Calculated properties

PET-MAD-S 1.6 (machine-learned potential) predicts that Rb4Br3I in Cmmm has a bulk modulus of 12 GPa.
DFT (r2SCAN) gives ordered Ba0.5Sr0.5Cl2 in #123 (1/1 SL) an energy of formation of -2.88 eV/atom.